## anatase titania (space group I41/amd)
DFT-PBE results
computed minimum direct band gap: 2.401 eV
experiment: smallest direct gap 3.5 eV (anatase)